Computed values

Formula & Symmetry & Theory & Cell volume per atom [A^3/atom] \\
\hline
PbNiLuLi & F$\bar{4}$3m, no. 216 & MS-B86bl & 17.3 \\